First-principles data

C16H14BN6Tl (P21)
functional: HSE06
calculated bandgap: 4.0 eV

Cs5TaO4F2 (Amm2)
functional: HSE06
calculated bandgap: 5.1 eV

C24H30Cl2N2O6 (P-1)
functional: HSE06
calculated bandgap: 4.7 eV

C10H14Cl2F5N3Ti (C2/c)
functional: HSE06
calculated bandgap: 3.3 eV